DFT results

K2Na(CO3)(HCO3)·2H2O in Pnma, no. 62 by r²SCAN+rVV10 -> rms displacement at 298 K (O, a) 0.139 Å, rms displacement at 298 K (O, b) 0.182 Å, rms displacement at 298 K (O, c) 0.149 Å
Ti5Sc3N8 in R-3m, no. 166 by r²SCAN -> rms displacement at 298 K (Sc, c) 0.054 Å, rms displacement at 298 K (Sc, perpendicular to c) 0.052 Å, rms displacement at 298 K (Ti, c) 0.058 Å, rms displacement at 298 K (Ti, perpendicular to c) 0.060 Å, rms displacement at 298 K (N, c) 0.058 Å, rms displacement at 298 K (N, perpendicular to c) 0.059 Å
Fe2Cs3S4 in Pnma, no. 62 by r²SCAN+rVV10 -> rms displacement at 298 K (Cs, a) 0.149 Å, rms displacement at 298 K (Cs, b) 0.166 Å, rms displacement at 298 K (Cs, c) 0.161 Å, rms displacement at 298 K (Fe, a) 0.116 Å, rms displacement at 298 K (Fe, b) 0.103 Å, rms displacement at 298 K (Fe, c) 0.117 Å
PdMnY2O6 in P21/c, no. 14 by r²SCAN+U -> rms displacement at 298 K (Pd, a) 0.063 Å, rms displacement at 298 K (Pd, b) 0.059 Å, rms displacement at 298 K (Pd, c) 0.062 Å, rms displacement at 298 K (O, a) 0.080 Å, rms displacement at 298 K (O, b) 0.077 Å, rms displacement at 298 K (O, c) 0.084 Å
BaTh(PO4)2 in C2/c by r²SCAN -> rms displacement at 298 K (P, a) 0.082 Å, rms displacement at 298 K (P, b) 0.079 Å, rms displacement at 298 K (P, c) 0.082 Å, rms displacement at 298 K (O, a) 0.099 Å, rms displacement at 298 K (O, b) 0.103 Å, rms displacement at 298 K (O, c) 0.108 Å
BaMn3P3O12 in Imma, no. 74 by r²SCAN+U -> rms displacement at 298 K (P, a) 0.070 Å, rms displacement at 298 K (P, b) 0.070 Å, rms displacement at 298 K (P, c) 0.069 Å, rms displacement at 298 K (O, a) 0.094 Å, rms displacement at 298 K (O, b) 0.092 Å, rms displacement at 298 K (O, c) 0.089 Å
potassamide in P21/m, no. 11 by r²SCAN+rVV10 -> rms displacement at 298 K (H, a) 0.262 Å, rms displacement at 298 K (H, b) 0.184 Å, rms displacement at 298 K (H, c) 0.222 Å
aluminium arsenate in I-4, no. 82 by r²SCAN -> rms displacement at 298 K (Al, c) 0.100 Å, rms displacement at 298 K (Al, perpendicular to c) 0.100 Å, rms displacement at 298 K (As, c) 0.098 Å, rms displacement at 298 K (As, perpendicular to c) 0.096 Å, rms displacement at 298 K (O, c) 0.139 Å, rms displacement at 298 K (O, perpendicular to c) 0.122 Å
GaNi2Se2S in Cc, no. 9 by r²SCAN -> rms displacement at 298 K (Se, a) 0.095 Å, rms displacement at 298 K (Se, b) 0.094 Å, rms displacement at 298 K (Se, c) 0.094 Å, rms displacement at 298 K (S, a) 0.102 Å, rms displacement at 298 K (S, b) 0.097 Å, rms displacement at 298 K (S, c) 0.101 Å
BaRhRuO6 in P312 by r²SCAN -> rms displacement at 298 K (O, c) 0.112 Å, rms displacement at 298 K (O, perpendicular to c) 0.099 Å
Sr2BaGe3O9 in P-1, no. 2 by r²SCAN -> rms displacement at 298 K (Ba, a) 0.127 Å, rms displacement at 298 K (Ba, b) 0.112 Å, rms displacement at 298 K (Ba, c) 0.084 Å, rms displacement at 298 K (Sr, a) 0.092 Å, rms displacement at 298 K (Sr, b) 0.090 Å, rms displacement at 298 K (Sr, c) 0.088 Å
3R-MoSeS in R3m by r²SCAN+rVV10 -> rms displacement at 298 K (Mo, c) 0.079 Å, rms displacement at 298 K (Mo, perpendicular to c) 0.061 Å, rms displacement at 298 K (Se, c) 0.082 Å, rms displacement at 298 K (Se, perpendicular to c) 0.072 Å, rms displacement at 298 K (S, c) 0.082 Å, rms displacement at 298 K (S, perpendicular to c) 0.075 Å